{"formula": "gaseous GaMe(NMe3)", "case": "name: methyl(trimethylamine)gallium", "xc": "r²SCAN-D4//ωB97X-D3(BJ)", "remark": "not checked against measurements", "first vertical ionization energy [eV]": 6.72, "adiabatic ionization potential [eV]": 6.22}
{"formula": "gaseous Ba(OH)", "case": "name: hydroxobarium", "xc": "CCSD(T)//ωB97X-D3(BJ)", "remark": "not checked against measurements", "first vertical ionization energy [eV]": 4.54, "adiabatic ionization potential [eV]": 4.53, "EA_v [eV]": 0.69, "adiabatic electron affinity (EA_a) [eV]": 0.74, "anion VDE [eV]": 0.73}
{"formula": "gaseous BiPh3", "case": "name: triphenylbismuth", "xc": "B2GP-PLYP-D3(BJ)//ωB97X-D3(BJ)", "remark": "not checked against measurements", "first vertical ionization energy [eV]": 7.94, "adiabatic ionization potential [eV]": 7.58}
{"formula": "gaseous TiF3", "case": "name: titanium trifluoride", "xc": "ωB97M-V//ωB97X-D3(BJ)", "first vertical ionization energy [eV]": 9.87}
{"formula": "gaseous SnHF2", "case": "name: difluorohydridotin", "xc": "B2GP-PLYP-D3(BJ)//ωB97X-D3(BJ)", "remark": "not checked against measurements", "first vertical ionization energy [eV]": 10.02, "adiabatic ionization potential [eV]": 8.95, "EA_v [eV]": 2.45, "adiabatic electron affinity (EA_a) [eV]": 3.01, "anion VDE [eV]": 3.35}
{"formula": "gaseous Be(OH)2", "case": "name: dihydroxoberyllium", "xc": "CCSD(T)//ωB97X-D3(BJ)", "remark": "not checked against measurements", "first vertical ionization energy [eV]": 12.19, "adiabatic ionization potential [eV]": 11.60}
{"formula": "gaseous RuO(OH)", "case": "name: hydroxooxoruthenium", "xc": "CCSD(T)//ωB97X-D3(BJ)", "remark": "not checked against measurements; a ground state's spin is unsure", "first vertical ionization energy [eV]": 8.37, "adiabatic ionization potential [eV]": 8.37, "EA_v [eV]": 1.58, "adiabatic electron affinity (EA_a) [eV]": 1.77, "anion VDE [eV]": 1.80}
{"formula": "gaseous TiCp(NH2)3", "case": "name: triamido(cyclopentadienyl)titanium", "xc": "B2GP-PLYP-D3(BJ)//ωB97X-D3(BJ)", "remark": "not checked against measurements", "first vertical ionization energy [eV]": 8.31, "adiabatic ionization energy (rearranged cation) [eV]": 8.06, "adiabatic electron affinity (EA_a) [eV]": 0.10, "anion VDE [eV]": 0.60}